Simulation summary

PbBi2O4 [P2, monoclinic]
functional: optB86b-vdW
net magnetization: 0.0 μB per atom

K2ZnZrSe4 [Pmn21, orthorhombic]
functional: r2SCAN+rVV10
net magnetization: 0.0 μB per atom

KMnS2 [I-42d, tetragonal]
functional: r2SCAN
net magnetization: 0.0 μB per atom

TaNb2Sn [P4/nmm]
functional: r2SCAN+rVV10
net magnetization: 0.0 μB per atom

W3GaSi5 [C2]
functional: r2SCAN
net magnetization: 0.0 μB per atom

ordered CaTe0.5Se0.5 [P-6m2, hexagonal]
functional: r2SCAN+rVV10
net magnetization: 0.0 μB per atom

(CO2)(TeF6) [P-1, triclinic]
functional: r2SCAN+rVV10
net magnetization: 0.0 μB per atom

Rh3ZnGeTe [P4/nmm, tetragonal]
functional: r2SCAN
net magnetization: 0.0 μB per atom

CaPd3N [Pm-3m, cubic]
functional: r2SCAN
net magnetization: 0.0 μB per atom

Cu3NbO4 [I23, cubic]
functional: r2SCAN+U
net magnetization: 0.0 μB per atom

Nd2ThPt2 [Pnnm]
functional: r2SCAN
remark: 4f moments left out
net magnetization: 0.1 μB per atom

C15 LaRh2 [Fd-3m, cubic]
functional: r2SCAN
net magnetization: 0.0 μB per atom

MgGeP2 [I-42d, tetragonal]
functional: HSE06+D3
net magnetization: 0.0 μB per atom

LaNi2Al3 [P6/mmm]
functional: r2SCAN
net magnetization: 0.0 μB per atom

CoNi3Si8 [Pm-3m]
functional: r2SCAN
net magnetization: 0.0 μB per atom

Y3AsTe3 [I4132, cubic]
functional: r2SCAN+rVV10
net magnetization: 0.0 μB per atom

RbSrGa(PO4)2 [C222, orthorhombic]
functional: r2SCAN
net magnetization: 0.0 μB per atom

AlB3C3 [R-3c, rhombohedral]
functional: r2SCAN
net magnetization: 0.0 μB per atom

PdHgAl [P4mm, tetragonal]
functional: r2SCAN
net magnetization: 0.0 μB per atom

ordered K2Te0.5Se0.5 [P4/mmm, tetragonal]
functional: r2SCAN+rVV10
net magnetization: 0.0 μB per atom

Sc4Hf2C5 [P2/m, monoclinic]
functional: r2SCAN
remark: the magnetic order is undecided
net magnetization: 0.1 μB per atom

Ca3ZrTi2N6 [Pmmn, orthorhombic]
functional: r2SCAN
net magnetization: 0.0 μB per atom

Hf2Ni2Pd3Pt [Cm, monoclinic]
functional: r2SCAN
net magnetization: 0.0 μB per atom

Cu12Hg5BeSn6Se18S6 [P1, triclinic]
functional: HSEsol
net magnetization: 0.0 μB per atom

SrZrW2N6 [C2/c, monoclinic]
functional: HSE06
net magnetization: 0.0 μB per atom

ordered Ga0.75Al0.25N [P-43m, cubic]
functional: r2SCAN
net magnetization: 0.0 μB per atom

BeAl2SnN4 [Pmn21, orthorhombic]
functional: HSEsol
net magnetization: 0.0 μB per atom

LiSr4B3N6 [Im-3m, cubic]
functional: r2SCAN
net magnetization: 0.0 μB per atom

BaLaPdPt [Pmmn, orthorhombic]
functional: r2SCAN+rVV10
net magnetization: 0.0 μB per atom

Li3In3SiTe4Se4 [P-4, tetragonal]
functional: r2SCAN+rVV10
net magnetization: 0.0 μB per atom

Ga3F8 [C2/c, monoclinic]
functional: PBE0
net magnetization: 0.0 μB per atom

NaNiVO4 [P4122]
functional: r2SCAN
net magnetization: 0.0 μB per atom